Calculated properties

Crystal  Symmetry  Method  Remark  Result
Mg2CdO3  P-3m1  G0W0 with the Bethe-Salpeter equation (from r2SCAN)  estimated for the indirect exciton, with the direct one at 4.10 eV  calculated G0W0+BSE optical gap 3.98 eV
aluminum niobate  Pbcn, no. 60  G0W0 with the Bethe-Salpeter equation (from r2SCAN)  estimated for the indirect exciton, with the direct one at 4.17 eV  calculated G0W0+BSE optical gap 3.97 eV
iodyl disulfate  P2₁/c, no. 14  G0W0 with the Bethe-Salpeter equation (from r2SCAN)  -  calculated G0W0+BSE optical gap 3.92 eV; energy of the lowest-lying direct excitonic state at the G₀W₀+BSE level 3.93 eV; calculated exciton binding energy included in the optical gap 1.45 eV
In₂GeTe  I4̄2d, no. 122  G0W0 with the Wannier-Mott model (from r2SCAN)  with the binding by the Wannier-Mott model  calculated G0W0+BSE optical gap 0.44 eV; energy of the lowest-lying direct excitonic state at the G₀W₀+BSE level 0.44 eV
CeHf₇O₁₆  P1, no. 1  G0W0 with the Bethe-Salpeter equation (from r2SCAN)  -  calculated G0W0+BSE optical gap 4.13 eV; calculated exciton binding energy included in the optical gap 0.80 eV
Y₃Si₆N₁₁  P4bm, no. 100  G0W0 with the Bethe-Salpeter equation (from r2SCAN)  -  calculated G0W0+BSE optical gap 4.37 eV; energy of the lowest-lying direct excitonic state at the G₀W₀+BSE level 4.43 eV; calculated exciton binding energy included in the optical gap 0.43 eV
CdSiN₂  Pna2₁, no. 33  G0W0 with the Wannier-Mott model (from r2SCAN)  estimated for the indirect exciton, with the direct one at 3.52 eV, and with the binding by the Wannier-Mott model  calculated G0W0+BSE optical gap 2.97 eV
alpha-magnesium sesquicarbide  -  G0W0 with the Bethe-Salpeter equation (from r2SCAN)  estimated for the indirect exciton, with the direct one at 3.56 eV  calculated G0W0+BSE optical gap 2.48 eV